Calculated properties

Ge, pair made of substitutional nitrogen and substitutional indium, at the measured lattice, charge -1, spin 1/2, about C3v symmetry, nucleus: Ge with 4 Ge at 2.45 to 2.46 Å, 8.27 Å from the atom with the most spin, mean of 6 alike by DD-PBE0 on HSE06 geometries (remark: the cell is far too small for this state; sensitive to the k-mesh; the isotropic part lacks core polarization) => isotropic ⁷³Ge hyperfine coupling a -14.1 MHz, axial ⁷³Ge hyperfine coupling b (A∥ = a + 2b) -0.27 MHz
α-quartz GeO₂, pair made of phosphorus incorporated on the germanium sublattice and hafnium incorporated on the germanium sublattice, charge 0, spin 1/2, about C1 symmetry, nucleus: Ge with 3 O at 1.77 to 1.79 Å, with the most spin by PBEsol on HSE06 geometries (remark: this charge is never the stable one; the isotropic part lacks core polarization) => isotropic ⁷³Ge hyperfine coupling a -736 MHz, axial ⁷³Ge hyperfine coupling b (A∥ = a + 2b) -16.0 MHz